At the transition-state theory on HSE06-D3(BJ)//r2SCAN+rVV10 level, (1-ethyl-1,4-cyclohexadiene)(ethylbenzene)ruthenium adsorbed on bare a-HfO2 (in-plane cell area 1.19 nm², pressure of the gas 10 Pa) (remark: not checked against measurements; one patch of a glass that a learned potential made) shows a log10 of the equilibrium fractional coverage by the intact molecule at 250 °C, ignoring reactions of 0.0.
According to transition-state theory on optB88-vdW//r2SCAN+rVV10, ZrCl4 adsorbed on a full inhibitor layer of aniline (bound by aniline → C6H6N* + ½ H2; 4.5 per nm²) on TiN (100), bare (in-plane cell area 1.78 nm², pressure of the gas 10 Pa) (remark: not checked against measurements; with estimated vibrations) has a log10 of the equilibrium fractional coverage by the intact molecule at 250 °C, ignoring reactions of -10.2.